First-principles data

Formula	Symmetry	Case	Method	Work function [eV]
Co7W (0001) surface	P-6m2	top layer 4 Co, then WCo3	r2SCAN	4.88